Computed values

gaseous Zr(C6H10NO)2(NEt2)2 (C6H10NO has SMILES CN=C(C)C=C(C)[O-]) (from the crystal with space group C2/c, 2 formula units per primitive cell) was studied in rev-vdW-DF2, where its lowest harmonic vibrational wavenumber equals 27 cm^-1.
gaseous Ga(CH2SiMe3)3 (CH2SiMe3 has SMILES C[Si](C)(C)[CH2-]) (derived from a hypothetical crystal (space group P-1, 2 formula units per primitive cell) with the packing of the In analogue) was studied in rev-vdW-DF2, where its lowest harmonic vibrational wavenumber equals 15 cm^-1.